DFT results

compound	space group	case	theory	result
ordered Mg0.5Zn0.5O	P3m1	-4.5% (0001) biaxial strain	DFT (PBEsol)	lowest zone-center optical phonon frequency (negative if imaginary) 101.4 cm⁻¹; direction-averaged optical dielectric constant 3.757
Ta2O5 (tantalum pentoxide)	Cmmm	ε = +3% along [100], all other strain components zero	PET-OMAD-S (machine-learned potential)	lowest zone-center optical phonon frequency (negative if imaginary) -66.72 cm⁻¹